Computed values

Ba₃Ge₄In₂ (No. 12); PET-OMat-S (machine-learned potential); bulk modulus: 36 GPa
RbCuH2 (Fd-3m); LDA; bulk modulus: 48 GPa
C₂SiZr₄ (No. 63); r2SCAN; bulk modulus: 168 GPa
Al₁₂NbTaTi₂ (No. 123); PBEsol; bulk modulus: 123 GPa
Sr3CaS4 (P4/mmm); PBEsol; bulk modulus: 55 GPa
Al₂As₂GaIn₃P₄ (No. 8); PET-OMAD-S (machine-learned potential); bulk modulus: 68 GPa
HfMo₄Si₄Zr₃ (No. 6); SevenNet-l3i5 (machine-learned potential); bulk modulus: 156 GPa
Y3RuAl3Sn2 (P-62m); PET-MAD-S 1.6 (machine-learned potential); bulk modulus: 76 GPa